Computed values

Zr5Si2Te (I4/mcm), (001) surface, ending in Te over 2 Zr
functional: DFT-r2SCAN
E_vac − EF: 3.87 eV